DFT results

Crystal; Symmetry; System; lab value; Functional; Remark; Result
orthorhombic ordered Hf0.25Ti0.75O2; Immm, #71; +1.6% [100] uniaxial strain, lateral dimensions fixed; -; GFN1-xTB (tight binding); -; calculated smallest direct gap 1.479 eV
Sc2Ni2O7; Fd-3m; -; -; HSEsol; -; calculated smallest direct gap 1.803 eV
monoclinic C6H5NO3; P21/m, #11; at 1 GPa; -; HSE06+D3(BJ); -; "calculated smallest direct gap 3.813 eV; direction-averaged hole mass mh (harmonic mean) 1.872 mₑ"
monoclinic C7H12Cl6N6O6; C2, #5; at 1 GPa; -; vdW-DF-cx; -; calculated smallest direct gap 3.596 eV
triclinic C14H16Cl2N2O6; P-1, #2; -; -; HSE06+D3(BJ); -; calculated smallest direct gap 2.491 eV
Kr; P63/mmc; -; Kr (solid, Fm-3m): band gap 11.61 eV; HSE06+D3; -; "calculated smallest direct gap 8.643 eV; direction-averaged hole mass mh (harmonic mean) 3.140 mₑ"
monoclinic Mg2PbZnTe4; Pm, #6; -; -; HSE06 hybrid DFT; -; "calculated smallest direct gap 2.102 eV; median energy of optical excitations 4.705 eV"
Ca4PdO6; R-3c; -; -; DFT (PBEsol); -; calculated smallest direct gap 1.847 eV
rhombohedral ZnHfO3; R-3, #148; -; -; r2SCAN meta-GGA; -; calculated smallest direct gap 4.840 eV
monoclinic PtGe2O4; P21/c, #14; -; -; HSE06 hybrid DFT; -; "calculated smallest direct gap 1.863 eV; median energy of optical excitations 7.021 eV"
trigonal ordered Ga0.75Al0.25Te0.25Se0.75; P3m1, #156; -; -; HSE06+D3; -; calculated smallest direct gap 1.449 eV
tetragonal ordered Ge0.5Si0.5O2; P-421m, #113; -0.8% isotropic strain within the (001) plane; -; HSE06@PBE; -; calculated smallest direct gap 5.207 eV
rhombohedral Pb4Sn3Se2Te5; R3m, #160; -; -; r2SCAN meta-GGA; -; calculated smallest direct gap 0.403 eV
Cs2TiF2Cl4; C2/m; -; -; HSE06 hybrid DFT; -; "calculated smallest direct gap 3.591 eV; median energy of optical excitations 10.91 eV"
monoclinic Cs2InSb; P21/m, #11; uniaxially strained by -1% along [010]; -; HSE06 hybrid DFT; -; "calculated smallest direct gap 0.809 eV; direction-averaged hole mass mh (harmonic mean) 1.242 mₑ; E(ε) − E(0) 0.433 meV atom⁻¹; uniaxial stress (tension positive) -0.281 GPa"
triclinic C50H56F4N4O2; P-1, #2; -; -; rMS-RPBEl; -; calculated smallest direct gap 0.431 eV
triclinic ordered Cu2HgSi0.5Ge0.5S2Se2; P1, #1; at 8 GPa; -; DFT (PBEsol); -; calculated smallest direct gap 0.574 eV
2H delafossite silver aluminum oxide; -; -; -; MS-PBEl; -; calculated smallest direct gap 2.821 eV
orthorhombic CuHg2InS4; Pmn21, #31; -; -; HSE06 hybrid DFT; -; calculated smallest direct gap 0.775 eV
NaAlSnPbO6; R3; -; -; HSE06 hybrid DFT; -; calculated smallest direct gap 2.503 eV
rhombohedral Ag4Co3IrTe8; R-3m, #166; -; -; HSE06 hybrid DFT; doubtful; calculated smallest direct gap 0.834 eV
tetragonal carbon disulphide; P42/mnm, #136; at 4 GPa; -; HISS; -; calculated smallest direct gap 3.582 eV
trigonal ordered Hf0.25Zr0.75SSe; P3m1, #156; -; -; DFT-LDA; -; calculated smallest direct gap 0.625 eV
triclinic C11H8BrN3O; P-1, #2; at 2 GPa; -; RS-DDH; -; calculated smallest direct gap 4.168 eV